Simulation summary

## IrO2 [P42/mnm, No. 136], chlorine at an interstitial site (Cl_i), other low-energy position, Cl in place of a host O pushed off-site, Cl neighbors Ir ×3 and O ×5, Cl offset 0.38 Å from the nearest regular O lattice site
r2SCAN results
nearest Cl–Ir separation: 2.18 Å
nearest Cl–O separation: 2.61 Å